Calculated properties

Crystal	Space group	Theory	Vacuum work function [eV]
tetragonal Ga2Co(101)	P4/mmm	DFT-r2SCAN	4.49